Simulation summary

B3PAs2 [Imm2], +2.4% biaxial strain in the (100) plane, other dimensions held | GW (G₀W₀@PBE) | calculated bandgap energy 1.69 eV
cubic HfIn3N4 [Pm-3m, cubic], on the lattice of HfTi3N4 | WC | calculated bandgap energy 0.00 eV
wurtzite GaN [P6_3mc, hexagonal], +1% uniaxial strain along [0001] | PBEsol | calculated bandgap energy 1.81 eV [experiment: unstrained GaN (2H, P63mc): band gap 3.5 eV (2 K, gap at Gamma)]
trigonal YAl2Si2 [P-3m1, trigonal], +1.2% uniaxial strain along [1-100] | r²SCAN | calculated bandgap energy 0.00 eV [experiment: unstrained YAl2Si2 (CaAl2Si2 type, P-3m1): band gap 0 eV (a metal, no gap)]
trigonal TiMoS2Se2 [P3m1, trigonal] | GFN1-xTB (tight binding) (remark: doubtful: it relaxed to a cell whose proportions differ from the given one's by over 8%) | calculated bandgap energy 0.06 eV
PbZrBr6 [P312] | r²SCAN+D3(BJ) | calculated bandgap energy 2.93 eV
rhombohedral MgZnSe2 [R3m, rhombohedral] | r²SCAN | calculated bandgap energy 2.11 eV
rhombohedral HfSSe [R3m, rhombohedral], +1% uniaxial strain along [1-100] | r²SCAN+D3(BJ)-ATM | calculated bandgap energy 0.62 eV
monoclinic ScInSi2O7 [C2, monoclinic] | PBEsol | calculated bandgap energy 3.31 eV
orthorhombic Y3Sc4GaN8 [Pmmm, orthorhombic], -1% uniaxial strain along [100] | HSE06+D3(BJ)-ATM | calculated bandgap energy 1.13 eV
monoclinic CdHg2Zn5Se8 [Pm, monoclinic], on the lattice of CdHg2Zn5S8 | PBE0@PBE | calculated bandgap energy 2.45 eV
willemite-II Si3N4 | PW91 | calculated bandgap energy 4.06 eV [experiment: Si3N4 (amorphous): band gap 5.0 eV (stoichiometric)]